Q: What does PBEsol ΔSCF on r²SCAN+rVV10 geometries give for a surface Ru atom (bonded to 6 Al and 4 Ru, and to Zn of the adsorbate; level with the adsorbate-free surface's top heavy atom; one of 2 alike) beside reacted ZnEt2 (split into C2H5Zn (on Ru) and C2H5 (on Ru)) on bare RuAl(110) (coverage 1.00 per nm²) (remark: its lab check passed, but had no case like this; other products may be lower)?
A: The ruthenium 3d5/2 core-electron binding energy shift (ΔCEBE) from the same level in the substrate is -0.13 eV.